First-principles data

| formula | symmetry | system | functional | calculated smallest direct gap [eV] |
|---|---|---|---|---|
| Cd2HgCl6 | C2/m | sheet, 1 layer | HSE06@PBE | 4.210 |